DFT results

PBE0-D3(BJ) on r2SCAN+rVV10 geometries predicts that the reaction Si-C + HF → Si-F + H-C of one molecule with one Si-C bond in SiBCN glass (H atomic fraction 8%, model stoichiometry Si₂₈B₂₄N₅₄C₈H₁₀) (lowest value found among bonds of this type) (remark: the same calculation in r2SCAN+rVV10 missed its lab check on reaction energies; the glass is a bond-switching model; this glass's gap and easiest reactions may be those of defects; the attacked bond doesn't fully break) has an E(product) − E(empty glass) − E(free molecule) of -3.47 eV.
HSE06-D3(BJ)//r2SCAN+rVV10 predicts that the reaction SiHCl(g) → SiHCl* (addition to dangling bonds; one Si atom bonds to the bare site) at a bare Si atom at a step's edge on 4H-SiC(000-1) with bilayer-height steps and H termination away from the reaction site (co-adsorbed H on an adjacent Si, slab supercell with 2.62 nm² surface area per side) (remark: not checked against measurements) has an E(product) − E(separated reactants) of -2.60 eV.
r2SCAN+rVV10 gives the reaction Hf(OtBu)4 → C16H35HfO4* + H* (by C-H scission; Hf(OtBu)4 = tetrakis(tert-butoxo)hafnium) on clean Ru(0001) (surface cell area 1.57 nm²) (remark: not checked against measurements) a reaction energy from the separated reactants to the adsorbed products of -3.14 eV.
rev-vdW-DF2 predicts that the cyclo[CH₂CH₂CHCHCH](ad) → HCp(ad) + H(ad) step on the mixed Co/Si termination of CoSi₂(110) (remark: not checked against measurements) has a reaction energy for separately adsorbed reactants and products of -0.05 eV.
r2SCAN+rVV10 gives the reaction Hf(NMe2)4 → C8H23HfN4* + H* (by C-H scission; Hf(NMe2)4 = tetrakis(dimethylamido)hafnium) at a full inhibitor layer of (dimethylamino)trimethylsilane (bound by SiMe3(NMe2) → SiC5H14N* + ½ H2; 2.0 per nm²) on clean Mo(110) (surface cell area 1.54 nm²) (remark: not checked against measurements; the inhibitors move aside, over an unknown barrier) a reaction energy from the separated reactants to the adsorbed products of 0.09 eV.
optB88-vdW//rev-vdW-DF2 predicts that the elementary step CHNC* + * → CH* + CN* on Ir(111) (remark: not checked against measurements) has a reaction energy for separately adsorbed reactants and products of -0.62 eV.
optB88-vdW//rev-vdW-DF2 gives the reaction MoO(NH2)Cl2* → MoO(NH2)Cl* + Cl* on Mo/N-terminated β-Mo2N(001) (remark: this method puts whole depositions too far uphill) a reaction energy for separately adsorbed reactants and products of 0.29 eV.
optB88-vdW//r2SCAN+rVV10 gives the reaction Hf(NMe2)4 → Hf(NMe2)3* + NMe2* (Hf(NMe2)4 = tetrakis(dimethylamido)hafnium) at a full inhibitor layer of (dimethylamino)trimethylsilane (bound by SiMe3(NMe2) → SiC4H12N* + CH3*; 0.9 per nm²) on Al₂O₃ (amorphous, bare surface) (surface cell area 1.11 nm²) (remark: not checked against measurements; one patch of a glass that a learned potential made) a reaction energy from the separated reactants to the adsorbed products of -0.77 eV.
RPBE//rev-vdW-DF2 gives scission of PH₃* into PH₂* and H* on Si-terminated MnP-type RhSi(011) (cell axes ordered b < a < c) (remark: not checked against measurements) a reaction energy for separately adsorbed reactants and products of -0.24 eV.
r2SCAN+rVV10 gives the reaction Si-O + H2O → Si-OH + H-O of one molecule with one Si-O bond in phosphosilicate glass (P/Si molar ratio 0.125, simulated as Si₃₂P₄O₇₄) (single 1.62 Å bond picked for low TS energy, attacked Si 4-fold coordinated by O, leaving O 2-fold coordinated by Si, bond angle at that O 132°) (remark: this method missed its lab check on reaction energies; the glass is a bond-switching model) an E(product) − E(empty glass) − E(free molecule) of -0.45 eV.
RPBE//rev-vdW-DF2 gives the elementary step CH₃N(C)CH₂C(CH)O* + * → CH₃N(C)CH₂CO* + CH* on Ni(111) (remark: not checked against measurements) a reaction energy for separately adsorbed reactants and products of -0.09 eV.
RPBE//r2SCAN+rVV10 gives the ligand transfer F* + Zn(C2H5)2 → C2H5* + ZnF(C2H5), which hands C2H5 to a top Zn atom (originally bonded to 4 F and 1 O) on fluorinated (10-10)-oriented wurtzite ZnO, fluorine areal density 11.9×10¹⁴ cm⁻² (1.34 nm² supercell) (remark: not checked against measurements; other bonds change too; the surface is metastable, as it has a lower form) an E_rxn, isolated reactants to isolated products of 0.41 eV, an energy of reaction from the isolated reactants to the adsorbed products, without desorption of 0.78 eV and a ΔE_des of the gaseous product of -0.37 eV.
optB88-vdW//r2SCAN+rVV10 gives the reaction Mo(NMe2)4 → Mo(NMe2)3* + NMe2* (with further changes of bonds; Mo(NMe2)4 = tetrakis(dimethylamido)molybdenum) on OH-covered Cu₂O(100) (5.6 bridging OH per nm²), a model for native Cu oxide (surface cell area 1.43 nm²) (remark: not checked against measurements; other bonds change too) a reaction energy from the separated reactants to the adsorbed products of -1.62 eV.
r2SCAN+rVV10 gives the reaction HfCp(NMe2)3 → C11H22HfN3* + H* (by C-H scission; HfCp(NMe2)3 = (cyclopentadienyl)tris(dimethylamido)hafnium) at a full inhibitor layer of acetic acid (bound by AcOH → C2H3O2* + ½ H2; 7.4 per nm²), less one molecule per cell, on bare W(110) (1.48 nm² cell) (remark: not checked against measurements; a product has no bond to the surface, and might desorb) a reaction energy from the separated reactants to the adsorbed products of 0.50 eV.
RPBE//r2SCAN+rVV10 predicts that the reaction GeH3C4H9(g) → GeH2C4H9* + H* (dissociative adsorption) at two bonded surface atoms (bare Si and bare Si) on otherwise H-covered Si(110) (1.25 nm² cell) (remark: not checked against measurements; other bonds change too; the product isn't quite the equation's) has an E(product) − E(separated reactants) of -0.35 eV.
r2SCAN+rVV10//rev-vdW-DF2 gives C₂H₄* → 2 CH₂* on Pt(111) (remark: not checked against measurements) a reaction energy for separately adsorbed reactants and products of 0.52 eV.
HSE06-D3(BJ)//r2SCAN+rVV10 gives the etch step (*Ge)2(*GeF)SiF + F2(g) → (*Ge)2SiF2 + *GeF2 (F2 breaking the Si-Ge dimer bond) on Si0.5Ge0.5(100)-(2×1), with one F on each dimer atom (at a site where one Si atom starts bonded to F at 1.59, Ge at 2.38, Ge at 2.39, Ge at 2.46 Å, 1.22 nm² cell) (remark: not checked against measurements; one random arrangement of the alloy) an energy of the product relative to the separated reactants of -7.41 eV.
ωB97M-V//r2SCAN+rVV10 predicts that the reaction SiMe3(NEt2) → SiMe3* + NEt2* (SiMe3(NEt2) = (diethylamino)trimethylsilane) on a-HfO₂ (6.7 OH/nm²) (surface cell area 1.19 nm²) (remark: not checked against measurements; a product has no bond to the surface, and might desorb; one patch of a glass that a learned potential made) has a reaction energy from the separated reactants to the adsorbed products of -0.56 eV.
RPBE//rev-vdW-DF2 gives the NiSi(010) surface step CH₃NH(ad) → CH₂NH(ad) + H(ad) (Ni/Si-terminated, cell edges b < a < c) (remark: not checked against measurements) a reaction energy for separately adsorbed reactants and products of -0.19 eV.
r2SCAN+rVV10 gives the reaction HfCl4 → HfCl3* + Cl* at a full inhibitor layer of acetylacetone (enol) (bound by Hacac + OH* → C5H7O2* + H2O; 2.8 per nm²) on wz-CoO(0001) with 5.7 bridging OH nm⁻², as a model of the native oxide on cobalt (surface cell area 1.40 nm²) (remark: not checked against measurements; other bonds change too) a reaction energy from the separated reactants to the adsorbed products of -2.55 eV.
optB88-vdW//rev-vdW-DF2 gives the reaction Ta(N(CH3)2)4* → Ta(N(CH3)2)3* + N(CH3)2* on Al-terminated Al3Ta(110) (remark: this method puts whole depositions too far uphill) a reaction energy for separately adsorbed reactants and products of -1.00 eV.
r2SCAN+rVV10//rev-vdW-DF2 gives the reaction SiClI* → SiCl* + I* on Si-terminated PtSi(011) (axes b < a < c) (remark: not checked against measurements) a reaction energy for separately adsorbed reactants and products of -0.63 eV.
r2SCAN+rVV10//rev-vdW-DF2 gives the reaction Ti(N(CH3)2)* + H* → Ti* + HN(CH3)2* on N/Ti-terminated TiN(100) (remark: this method puts whole depositions too far uphill) a reaction energy for separately adsorbed reactants and products of 1.00 eV.
RPBE//r2SCAN+rVV10 gives the reaction O-Zr(C5H5)(NMe2)2* → O-ZrH(C5H5)(NMe2)* + MeN=CH2 (β-hydride elimination; following O-H* + ZrCp(NMe2)3 → O-Zr(C5H5)(NMe2)2* + HNMe2; the grafted Zr is bonded to one O of the surface) on α-cristobalite SiO2(101) with 4.9 single silanols per nm² (1.63 nm² cell) (remark: not checked against measurements) an E_rxn to fully separated products of 1.48 eV, a reaction energy to separated products at the most favourable site found of 1.43 eV, a surface reaction energy excluding product desorption of 1.33 eV and an energy of desorption of the gaseous product of 0.15 eV.
RPBE//rev-vdW-DF2 gives the reaction CHNH2* → CHNH* + H* on N-terminated ε-TaN(10-11) (remark: not checked against measurements) a reaction energy for separately adsorbed reactants and products of -1.13 eV.
RPBE//rev-vdW-DF2 predicts that MoOBr₂* → MoBr₂* + O* on the Si-terminated Mo₃Si(110) surface (remark: this method puts whole depositions too far uphill) has a reaction energy for separately adsorbed reactants and products of 0.04 eV.
HSE06-D3(BJ)//r2SCAN+rVV10 predicts that the reaction [C4H9O3P]H* + MoO2Cl2 → [C4H9O3P]MoO2Cl* + HCl at a full inhibitor layer of butylphosphonic acid (bound by BuPO3H2 + OH* → PC4H10O3* + H2O; 3.4 per nm²) on amorphous MoO₃ with 4.1 OH/nm² (model of the native oxide on Mo) (surface cell area 1.46 nm²) (remark: not checked against measurements; a chelated product may be lower; one patch of a glass that a learned potential made) has a reaction energy from the separated reactants to the adsorbed products of -0.58 eV and a ΔE, separated reactants → separated products of -0.30 eV.
r2SCAN+rVV10 predicts that the reaction Si-O + H2 → Si-H + H-O of one molecule with one Si-O bond in a-SiO₂ (1 OH per 6 Si, Si₃₆O₇₅H₆ supercell) (averaged over 3 representative bonds) (remark: this method missed its lab check on reaction energies; the glass is a bond-switching model) has an E(product) − E(empty glass) − E(free molecule) of 1.38 eV.
rev-vdW-DF2 predicts that the reaction Ni(CH2CHCH2)(Cp)* → Ni(Cp)* + CH2CHCH2* on Ni-terminated δ-Ni2Si(100) (axes b < a < c) (remark: this method puts whole depositions too far uphill) has a reaction energy for separately adsorbed reactants and products of -0.40 eV.
r2SCAN on r2SCAN+rVV10 geometries gives the reaction Ti-O + H2O → Ti-OH + H-O of one molecule with one Ti-O bond in a-TiSi₂O₆ (single site chosen for a low-energy TS and product: bond length 2.18 Å, Ti under attack bound to 6 O, departing O bound to 3 Ti with angles of 92° and 98° to that bond) (remark: the same calculation in r2SCAN+rVV10 missed its lab check on reaction energies; a learned potential made the glass; other bonds change too; the search is unsure in glasses with a metal) an E(product) − E(empty glass) − E(free molecule) of -1.42 eV.
optB88-vdW//rev-vdW-DF2 predicts that the reaction Al(CH2CHCH2)(C2H5)2* → Al(C2H5)2* + CH2CHCH2* on Al/Co-terminated CoAl(110) (remark: this method puts whole depositions too far uphill; a bond is so stretched that an adsorbate may be little more than its pieces) has a reaction energy for separately adsorbed reactants and products of -0.06 eV.
RPBE//rev-vdW-DF2 gives the reaction Ti(Cp)* + H* → Ti* + CpH* on Si-terminated C49-TiSi2(021) (axes a < c < b) (remark: this method puts whole depositions too far uphill) a reaction energy for separately adsorbed reactants and products of 2.05 eV.